First-principles data

α-Ga2O3(11-20)/Nb interface by r²SCAN with HSE06 band edges (remark: this method failed its lab check) -> electron barrier 0.35 eV, hole barrier 4.28 eV
sevenfold CoSi2(001)/Si(001) interface with As substituted for Si, incorporated dose: 1.69x10^14 at/cm2 by HSE06 (remark: an idealized interface; the same calculation in r2SCAN failed its lab check) -> electron barrier 0.20 eV, hole barrier 0.95 eV
WC(11-20)/Ag2O3(010) by r²SCAN+rVV10 with HSE06 band edges (remark: this method failed a lab check: a barrier's change between two metals on one substrate) -> electron barrier 0.31 eV, hole barrier 1.40 eV
Al(111)–TeO2(101) (paratellurite type) interface by r²SCAN+rVV10 with HSE06 band edges (remark: the interface didn't stay intact) -> electron barrier 2.24 eV
Cr3Ge on β-Ga2O3(100) by r²SCAN with HSE06 band edges (remark: this method failed its lab check) -> electron barrier 0.46 eV, hole barrier 3.73 eV
TaNi2Ga on AlN(000-1) by r²SCAN with HSE06 band edges (remark: this method failed its lab check) -> electron barrier 2.72 eV, hole barrier 2.89 eV
Pb(100)/BaSiF6(10-10) by r²SCAN+rVV10 with HSE06 band edges (remark: this method failed a lab check: a barrier's change between two metals on one substrate) -> electron barrier 3.57 eV, hole barrier 6.75 eV
CoAl on c-BN(001) by r²SCAN with HSE06 band edges (remark: this method failed its lab check) -> electron barrier 2.66 eV, hole barrier 3.13 eV
Au(001) on CaZrO3(001) (orthorhombic perovskite structure) by r²SCAN+rVV10 with HSE06 band edges -> electron barrier 2.73 eV
Bi in place of Si at the interface of C54-TiSi2(111) on Si(001), 1.12×10¹⁴ per cm² by r2SCAN (remark: an idealized interface; this method failed its lab check) -> electron barrier 0.33 eV, hole barrier 0.45 eV
Ta2Te3(20-1)/Ba3As14(010) by r²SCAN+rVV10 with HSE06 band edges (remark: this method failed a lab check: a barrier's change between two metals on one substrate) -> electron barrier 0.51 eV, hole barrier 1.25 eV
V3Si(111)/InGaO3(0001) by r²SCAN+rVV10 with HSE06 band edges (remark: this method failed a lab check: a barrier's change between two metals on one substrate) -> electron barrier -0.27 eV, hole barrier 3.57 eV
Te in place of Si at the interface of C49-TiSi2(021) on Si(110), 1.19×10¹⁴ per cm² by r2SCAN (remark: an idealized interface; this method failed its lab check) -> electron barrier 0.16 eV, hole barrier 0.62 eV
TiC(100)/NaScO2(10-14) by r²SCAN+rVV10 with HSE06 band edges (remark: this method failed a lab check: a barrier's change between two metals on one substrate) -> electron barrier 3.24 eV, hole barrier 2.54 eV
GaN(0001)/Ta interface by r²SCAN with HSE06 band edges (remark: this method failed its lab check) -> electron barrier -0.10 eV, hole barrier 3.26 eV
P4/mmm NbIr(100) on Fd-3m ZnGa2O4(100) by r²SCAN+rVV10 with HSE06 band edges (remark: this method failed a lab check: a barrier's change between two metals on one substrate) -> electron barrier 0.83 eV, hole barrier 3.59 eV
a-Sc0.6Ga0.4O1.5 gate dielectric on WSe2 monolayer by r²SCAN with hybrid band edges (remark: a learned potential made the glass; this method failed its lab check) -> electron barrier 1.123 eV, hole barrier 2.538 eV
Bi(0001)/SnS(100) by r²SCAN+rVV10 with HSE06 band edges (remark: this method failed a lab check: a barrier's change between two metals on one substrate) -> electron barrier 0.56 eV, hole barrier 0.67 eV
a-Si0.6Zr0.4O2 gate dielectric on 4H-SiC by r²SCAN with hybrid band edges (remark: a learned potential made the glass; this method failed a lab check: barrier for electrons) -> electron barrier 2.014 eV
MnAl(001)/ZnSnSb2(100) by r²SCAN+rVV10 with HSE06 band edges (remark: this method failed a lab check: a barrier's change between two metals on one substrate) -> electron barrier 0.56 eV, hole barrier -0.20 eV
MoSe2 monolayer in contact with Fe(100) by r²SCAN+rVV10 with HSE06 band edges (remark: this method failed a lab check: a barrier's change between two contacts, against spectra) -> electron barrier 0.508 eV, hole barrier 1.297 eV
ZrIr2 on AlN(10-10) by r²SCAN with HSE06 band edges (remark: this method failed its lab check) -> electron barrier 3.32 eV, hole barrier 2.28 eV
α-Ga2O3(0001)/Sb interface by r²SCAN with HSE06 band edges (remark: this method failed its lab check) -> electron barrier 1.71 eV, hole barrier 2.91 eV
WC(10-10)/Ge(100) by r²SCAN+rVV10 with HSE06 band edges (remark: this method failed a lab check: a barrier's change between two metals on one substrate) -> electron barrier 0.59 eV, hole barrier 0.08 eV